Simulation summary

Formula & Space group & Case & Functional & Remark & Result \\
\hline
Cu1 Si1 Y2 & Amm2, No. 38 & - & r2SCAN+rVV10 & - & bulk modulus 79 GPa \\
F32 Ge7 Sn1 & I-43m, No. 217 & - & optB86b-vdW & - & ρ 3.21 g/cm3; decomposition energy ΔE$_{d}$ (compound minus competing phases) 22 meV atom⁻¹ \\
C1 In1 Zr3 (111) surface & Pm-3m, No. 221 & - & r2SCAN & - & work function Φ 4.4 eV \\
GdFe2Si2 & I4/mmm & - & r2SCAN & - & net magnetization 2.4 Bohr magnetons per atom \\
Hf1 Se6 Zr2 & P-3m1, No. 164 & - & r2SCAN & - & volume per atom 27 Å³ per atom \\
wolframite-type ScNbO$_{4}$ & P2/c, No. 13 & - & derived from HSE06, and from the study of self-trapping (r2SCAN, with the carrier's self-interaction removed), with any spin-orbit correction & - & calculated band gap (including any spin-orbit correction) minus the self-trapped hole level depth 3.47 eV \\
Cu1 O8 P2 Sr2 & C2/m, No. 12 & - & r2SCAN & - & ρ 3.85 g/cm3; decomposition energy ΔE$_{d}$ (compound minus competing phases) -9 meV atom⁻¹; cohesive energy 5.53 eV atom⁻¹ \\
Se2 Si1 Sr2 Te2 & P2$_{1}$/m, No. 11 & - & DD-r2SCANH with spin-orbit coupling & - & lowest direct band-to-band transition energy minus band gap in DD-r2SCANH 0.27 eV \\
Ba1 Nb1 O6 Sr1 Zr1 & F-43m, No. 216 & - & PBEsol & - & modulus of elasticity in shear 89 GPa; E 229 GPa \\
Sb1 Sc1 Zr2 (001) surface & I-4, No. 82 & - & r2SCAN & - & surface energy γ 1.4 J/m2 \\
GdIrAl2 & Cmcm & - & r2SCAN & - & maximum atomic magnetic moment μ$_{max}$ 7.12 Bohr magnetons; volume magnetization μ$_{0M}$ 1.14 T; unsigned degree of spin polarisation at E$_{F}$ 16 %; energy advantage of parallel spin alignment over the best alternative arrangement 22 meV per magnetic atom \\
Cs2 F5 Ho1 & Pnma, No. 62 & - & r2SCAN+rVV10 & - & volume per atom 20 Å³ per atom \\
Bi1 Gd3 O3 (100) surface & C2/m, No. 12 & - & r2SCAN & - & r2SCAN energy change on adsorption of N$_{2}$ without dissociation -0.53 eV \\
Dy1 Ga2 Ni1 & Cmcm, No. 63 & - & r2SCAN & - & volume per atom 17 Å³ per atom \\
Bi2 S3 Sb2 & R-3m, No. 166 & - & r2SCAN+D4 & - & particle elongation (Gibbs–Wulff construction) 1; flatness of the crystal's equilibrium form 3.18; area fraction of the dominant facet family in the Wulff shape 55 %; ⟨γ⟩_Wulff 0.30 J/m2; formation energy of a 5 nm nanoparticle -0.202 eV atom⁻¹; equilibrium crystal shape (ECS) sphericity Ψ 0.73 \\
In2SeS & Pmn21 & - & r2SCAN+rVV10 & - & bulk modulus 33 GPa \\
NbTe3 & Cmcm & - & rev-vdW-DF2 & - & net magnetization 0.0 Bohr magnetons per atom \\
CrNbO4 & Pbcn & - & r2SCAN & - & volume per atom 11 Å³ per atom \\
spiroffite-type Co$_{2}$Te$_{3}$O$_{8}$ & - & - & r2SCAN+rVV10 & - & ρ 5.68 g/cm3; decomposition energy ΔE$_{d}$ (compound minus competing phases) 19 meV atom⁻¹; cohesive energy 4.28 eV atom⁻¹ \\
Ga1 O6 Sc3 & R-3, No. 148 & - & PET-MAD corrected by r2SCAN, by classical dynamics & - & Arrhenius barrier E$_{act}$ for O diffusion at a vacancy fraction of 2% on O sites, by MD with a DFT-corrected force field 0.69 eV; log₁₀ D*(O) (value or upper bound, 1200 K, 2% O vacancies, MD with a DFT-corrected MLIP) -7.25 cm²/s; base-10 logarithm of the partial ionic conductivity of oxygen at 1200 K with 2% of O sites unoccupied (value or upper bound) -1.66 log₁₀ of S/cm \\
TaNbO4 & C2/m & (001) surface & r2SCAN & - & H adsorption energy at an anion site 0.89 eV \\
Ca1 P2 Rh3 & C2/m, No. 12 & - & r2SCAN & - & ρ 7.37 g/cm3; decomposition energy ΔE$_{d}$ (compound minus competing phases) 42 meV atom⁻¹; cohesive energy 5.20 eV atom⁻¹; electronic density of states at the Fermi level N(E$_{F}$) 0.34 per eV per atom \\
Mg1 O6 Sr2 Te1 & C2/m, No. 12 & - & HSE06, of the electrons alone, at long wavelengths & - & birefringence Δn 0.008; index of refraction (n) 1.829 \\
Nb26Au & Im-3m & no spin & r2SCAN & - & ρ 8.95 g/cm3; cohesive energy 6.34 eV atom⁻¹; electronic density of states at the Fermi level N(E$_{F}$) 1.203 per eV per atom \\
Pt1 U1 & Cmcm, No. 63 & - & r2SCAN & - & formation energy -0.8 eV atom⁻¹ \\
O15 Pb5 Ti4 Zr1 & Cmm2, No. 35 & - & r2SCAN & - & volume per atom 13 Å³ per atom \\
chalcopyrite ZnSiSb$_{2}$ & - & - & r2SCAN+rVV10 & with most of the surface rearranged & particle elongation (Gibbs–Wulff construction) 1.01; flatness of the crystal's equilibrium form 1; area fraction of the dominant facet family in the Wulff shape 48 %; ⟨γ⟩_Wulff 0.73 J/m2; formation energy of a 5 nm nanoparticle 0.155 eV atom⁻¹; equilibrium crystal shape (ECS) sphericity Ψ 0.95 \\
Ga1 Nb1 O3 & R-3, No. 148 & - & HSE06 & - & calculated minimum direct energy gap 2.14 eV \\
Gd3MgO & Pm-3m & (111) surface & r2SCAN+rVV10 & - & surface energy γ 1.1 J/m2 \\
Ba3 Pd2 Zn7 & I4/mmm, No. 139 & - & r2SCAN & - & formation energy -0.3 eV atom⁻¹ \\
Cu1 La1 O1 Te1 & P4/nmm, No. 129 & - & r2SCAN+rVV10 & - & ρ 7.13 g/cm3; decomposition energy ΔE$_{d}$ (compound minus competing phases) 6 meV atom⁻¹; cohesive energy 5.52 eV atom⁻¹ \\
N2 O3 Zr3 & Cmcm, No. 63 & interstitial Cu atom (Cu$_\text{i}$) & r2SCAN, against HSE06's band edges & - & depth of the donor charge transition level from the CBM 0.78 eV; acceptor level position above E$_{v}$ 3.30 eV; deepest defect level measured from the nearest band edge 0.80 eV \\